{"formula": "MFM capacitor at V = 0 (film: Pca21 Hf₀.₅Zr₀.₅O₂ (001), both electrodes: Rh (110))", "case": "8 cation planes thick, ordered alloy, fcc Rh strained to fit the film, abrupt single-domain model, polarization counted from cubic fluorite, at the interface that the polarization points toward", "xc": "r2SCAN+rVV10", "remark": "not checked against measurements", "areal density of contacts between oxygen in the film and rhodium in the electrode [per nm²]": 7.6, "minimum distance between O in the film and Rh in the electrode [Å]": 2.08, "average O(film)–Rh(electrode) contact distance [Å]": 2.14, "areal density of contacts between zirconium in the film and rhodium in the electrode [per nm²]": 13.9, "minimum distance between Zr in the film and Rh in the electrode [Å]": 2.58, "average Zr(film)–Rh(electrode) contact distance [Å]": 3.16}